First-principles data

An In atom (bonded to 5 O; 2.62 Å from the defect) at an O vacancy holding two H (charge 0; as two H on metals; the missing O was bonded to 3 In and 1 Zn; nearest metals In at 1.8 Å, Zn at 2.0 Å, In at 2.2 Å, In at 2.6 Å and Ga at 3.5 Å) in amorphous form of InGaZnO₄ was studied in HSE06 on r2SCAN geometries (remark: such values missed their lab check, which had only other elements; a learned potential made the glass; includes a lasting rearrangement of the glass), where its ¹¹⁵In NQCC (C_Q) equals -246 MHz.